According to DFT-PBEsol, beta-cristobalite SiO2 in I-42d (at 8 GPa) has a bulk modulus of 51 GPa. As measured, SiO2 (amorphous, fused silica) at ambient pressure has a bulk modulus of 38 GPa.